formula; space group; case; method; result
FeCo2Ni; P4/mmm; -; phonons alone in PBEsol, with the spins held in order, at 300 K; "phonon-limited electrical resistivity at 300 K 2.17 μΩ-cm; mean free path of conduction electrons at 300 K limited by lattice vibrations alone 64.3 nm"
C3Ta2Y; P-3m1; spin-orbit: if heavy; the Boltzmann equation for a metal (on r2SCAN's electron-phonon coupling, with PBEsol's spin-orbit correction); "phonon-limited electrical resistivity at 300 K 32.75 μΩ-cm; phonon-limited resistivity at 300 K along the most conductive direction (r2SCAN, with any spin-orbit correction) 28.16 μΩ-cm; ρ_max/ρ_min over directions (r2SCAN, SOC-corrected where applicable) 1.27; r2SCAN electron mean free path at 300 K, including any spin-orbit correction 4.4 nm; r2SCAN Drude scattering time τ of electrons at 300 K, including any SOC correction 6.1 fs; r2SCAN square-wire resistivity ρ (w = 8 nm, T = 300 K, any SOC correction included) 46.7 μΩ-cm"
Cu3Mg2Zn; R-3m; spin-orbit: if heavy; phonons alone in r2SCAN, at 300 K; "phonon-limited electrical resistivity at 300 K 4.90 μΩ-cm; r2SCAN electron mean free path at 300 K, including any spin-orbit correction 19.1 nm"
K3O12Tc4; Im-3m; spin-orbit: if heavy; phonons alone in r2SCAN, at 300 K; "phonon-limited electrical resistivity at 300 K 7.16 μΩ-cm; r2SCAN electron mean free path at 300 K, including any spin-orbit correction 15.9 nm"